Simulation summary

1. CaCu6Ge2 (P4/mmm): DFT (r2SCAN) reflectance (450 nm) 56 %, reflectance (550 nm) 58 %, reflectance (633 nm) 61 %, reflectance (650 nm) 61 %
2. C14H9Cl3N2 (P-1, #2): r2SCAN+rVV10 mean Bader charge (C) 0.18 e, mean Bader charge (H) 0.08 e, mean Bader charge (N) -1.26 e, mean Bader charge (Cl) -0.24 e
3. Rb2NaCuBr5 (Cmc21, #36): r2SCAN+U+rVV10 mean spins with what they induce (Cu) 1 μB
4. Be2SnSiP4 (I-4, #82): DFT (r2SCAN) electrons per atom (filled shells, Sn 5s) 1.2, band centre from the valence band top (filled shells, Sn 5s) -7.97 eV, electrons per atom (filled shells, Sn 5p) 2.2, electrons per atom (filled shells, Si 3p) 2.4, electrons per atom (filled shells, P 3p) 3.7, band centre from the valence band top (filled shells, P 3p) -3.18 eV